DFT results

Formula; Space group; System; Functional; Remark; Result
(110)-oriented ordered Sn₀.₄Si₀.₂Ge₀.₄ surface; No. 12; d_slab = 9.7 Å; TM; doubtful; density of states within about 0.2 eV of the Fermi level 0.473 states/eV per atom
Co8Ga; I4/mmm; (001) surface, 3.5 Å film; HISS; doubtful: the cells may be in different spin or electronic states, so their differences needn't come from the stated change; "density of states within about 0.2 eV of the Fermi level 0.102 states/eV per atom; spin polarisation near the Fermi level 99.97 %; largest spin moment on one atom 2.223 μB"
D03 Ta3W; Fm-3m; (110) surface, 6.9 Å film; HSE; -; density of states within about 0.2 eV of the Fermi level 0.953 states/eV per atom
Y3AlSe2; Immm; -; BLYP; -; density of states within about 0.2 eV of the Fermi level 0.240 states/eV per atom
PtPdTe4; -; (110) film, about 12 Å thick (on the ordered crystal's own axes); GGA-PBEsol; -; density of states within about 0.2 eV of the Fermi level 0.499 states/eV per atom
CrCo₅Al₄; No. 123; -; GGA-PBEsol; -; "density of states within about 0.2 eV of the Fermi level 0.594 states/eV per atom; spin polarisation near the Fermi level 64.14 %; shear modulus (Hill average) 103.6 GPa; Young's modulus (Hill average) 265.4 GPa; elastic constant C11 298.8 GPa; elastic constant C12 131.9 GPa"
VCu2; P6/mmm; -; OFR2; -; "density of states within about 0.2 eV of the Fermi level 0.388 states/eV per atom; mean Fermi velocity 3.776 10⁵ m/s"
PdAu₂Zn₆; No. 12; -; DFT-LDA; -; density of states within about 0.2 eV of the Fermi level 0.202 states/eV per atom